Computed values

[r2SCAN+D4] Sb4Se3 [Pnma]: atomic volume = 33.6 A^3/atom